DFT results

When InGaAlP3 [P3m1] is calculated with PET-OMat-S (machine-learned potential), the volume per atom is 22.6 Å^3/atom.

When Cd2TeSe [P-4m2] (-2.4% biaxial strain in the (110) plane) is calculated with HSE06@PBE, the theoretical electronic band gap is 1.11 eV.